Computed values

Formula & Symmetry & Case & Functional & Remark & Result \\
\hline
pristine W(110) & - & ordered monolayer of the carboxylic acid C12H24O3 (R-COOH → RCOO* + ½ H2, R = 11-hydroxyundecyl), 3.54 molecules per nm², 1 per cell & rev-vdW-DF2 & this kind of calculation missed its lab check; such tilts were far too large; a carboxylate has bent over, and binds through its carbon too & tilt of the tails from the surface normal 54 degrees \\
7-layer WS$_2$ slab with the stacking sequence AbA-BcB-CaC-AbA-BcB-CaC-AbA & - & sites lettered from the bottom, anions in capitals & HSE06 on r2SCAN+rVV10 geometries & not checked against measurements & share of the valence band maximum on layer 6 from the bottom 37 %; share of the valence band maximum on layer 7 from the bottom 12 %; conduction band minimum relative to the vacuum above (at K) -4.096 eV; share of the conduction band minimum on layer 1 from the bottom 100 %; share of the conduction band minimum on layer 2 from the bottom 0.00 %; share of the conduction band minimum on layer 3 from the bottom 0.00 % \\
the gas-phase reaction [Zr(nPr)4]2 → 2 Zr(nPr)4 & - & - & ωB97M(2)//PBE0-D3(BJ) & not checked against measurements & dissociation enthalpy at 298 K 84.4 kJ/mol \\
monoclinic ZrO2 & P21/c & Rh on Zr's site, net spin 1 μB at charge -4 and 0 μB at charge -5, in a metastable form at charge -5 & DD-r2SCAN & one charge is never the lowest (negative U); it has rearranged away from the named sites; a lower electronic state was found; one vibration describes it poorly; the host also self-traps holes; such values missed their lab check & emission width at 0 K (hole capture at charge -5) 0.41 eV \\
HfZrO$_4$ & Pc & magnesium substitutional on hafnium, polar orthorhombic phase, Hf and Zr in alternate (001) planes, charge -1, spin 1/2, about C1 symmetry, nucleus: Hf with 7 O at 2.03 to 2.26 Å, 2.26 Å from the atom with the most spin & HSE & the isotropic part lacks core polarization & isotropic ¹⁷⁷Hf hyperfine coupling a -15.4 MHz; axial ¹⁷⁷Hf hyperfine coupling b (A∥ = a + 2b) -0.70 MHz \\
LuPdGa$_2$ & Cmcm & r2SCAN structure, axes a < c < b & PBEsol + Boltzmann transport with a constant relaxation time & the same calculation in r2SCAN missed its lab check on Hall coefficients for a constant mean free path & ordinary weak-field Hall coefficient at 295 K (negative if electron-like) (field along a) 2.31 ×10⁻¹⁰ m³/C; ordinary weak-field Hall coefficient at 295 K (negative if electron-like) (field along b) 5.90 ×10⁻¹⁰ m³/C; ordinary weak-field Hall coefficient at 295 K (negative if electron-like) (field along c) 4.04 ×10⁻¹⁰ m³/C; ordinary weak-field Hall coefficient at 295 K (negative if electron-like) (averaged over directions) 4.08 ×10⁻¹⁰ m³/C \\
Zn substituting for Al at the Σ3 (112)[1$\bar{1}$0] symmetric tilt grain boundary in RuAl with the CsCl structure & - & one solute atom per 0.87 nm² & r²SCAN & not checked against measurements; the host has moments that may be an artifact & Rice-Wang change in the work of separation per solute atom (negative if embrittling) (solute at its most stable site on either fracture surface) -0.48 eV; change in the work of separation per area (solute at its most stable site on either fracture surface) -0.09 J/m²; free-surface segregation energy from a substitutional site in bulk RuAl (negative if bound) (solute at its most stable site on either fracture surface) -0.76 eV \\
stack of monoclinic HfO2(010) between Mo(110) electrodes & - & interface 2 & LAK & one small model of the interface; the same calculation in HSE06 failed its lab check & electron barrier from the Fermi level to the oxide's CBM 1.28 eV \\